Task: estimate the LDA result for NiAuSn₂(100) in Pmmn (5.8 Å thick film).
Answer: work function 4.61 eV

Task: estimate the HSE06 result for K substituting for Cs (next to 2 Cs and 8 I) in Cs3LaI6 in P42/m (1 in 12).
Answer: lattice constant a 10.75 Å, lattice constant c 8.901 Å, mean distance from the doped site to its 10 nearest neighbours 3.997 Å and change in volume per atom -0.843 %

Task: estimate the r2SCAN+SOC result for Ce₂Pd₂Pb(100) in P4/mbm (3.9 Å thick film) (remark: doubtful: it includes the strain energy of another functional's geometry).
Answer: surface energy 1.30 J/m²

Task: estimate the BLYP result for Ba₂Ga₃Si(11-20) in P-6m2 (4.3 Å thick film).
Answer: density of states within about 0.2 eV of the Fermi level 0.786 states/eV per atom

Task: estimate the HSE06 result for C(111) in Fd-3m (H-capped slab of thickness 6.2 Å).
Answer: ionization potential 4.36 eV

Task: estimate the HSE06 result for PdZrAs₂(100) in P4/nmm (5.8 Å thick film).
Answer: work function 4.54 eV

Task: estimate the PET-OMat-S (machine-learned potential) result for substitutional Ta on the Nb site in NbRuCo₄ in F-43m (site fraction 1/4).
Answer: substitution energy -0.26 eV

Task: estimate the PBEsol result for a neutral F vacancy (1-fold site) in PdTl₂F₅ in P4/mmm (32-site supercell, all Δμ = 0 relative to the elemental phases) (remark: doubtful).
Answer: defect formation energy 2.75 eV